Simulation summary

| formula | system | functional | remark | result |
|---|---|---|---|---|
| α-cristobalite SiO<sub>2</sub>(101) with 4.9 Q³ silanols/nm² | O atom (in C4H10AlO4; bonded to 2 O) of the adsorbed product of the step O-AlMe(OiPr)* + O3 → O-AlMe(OCMe2-OOOH)* (earlier: AlMe2(OiPr) monomer binds at O-H and loses Me as CH4), coverage 0.61 × 10¹⁴ cm⁻² | r2SCAN ΔSCF on r2SCAN+rVV10 geometries | its lab check passed, but had no case like this; the product may have lower forms | initial-state part of the O 1s shift (relative to the substrate's own line) 2.64 eV |
| CH<sub>3</sub>CC surface species on a Mo<sub>3</sub>Si(110) slab with silicon termination | - | RPBE//rev-vdW-DF2 | the same calculation in rev-vdW-DF2 missed its lab check | formation energy (against CH4(g) and H2(g)) 4.23 eV |
| loss of one H atom from adsorbed CHC to the surface, forming C2* and H*, on Si-terminated MoSi<sub>2</sub>(112) in the tetragonal phase | - | harmonic transition-state theory on rev-vdW-DF2 | this method missed its lab check on barriers | log10 of the forward rate constant in s⁻¹ (200 °C) -7.1; log10 of the forward rate constant in s⁻¹ (300 °C) -3.5; log10 of the forward rate constant in s⁻¹ (400 °C) -0.9; log10 of the backward rate constant in s⁻¹ (300 °C, per site at unit coverages) 4.5 |
| gaseous Rh(SiH3)(cod) | cod: 1,5-cyclooctadiene | ωB97X-D3(BJ) | - | dipole moment 4.22 D |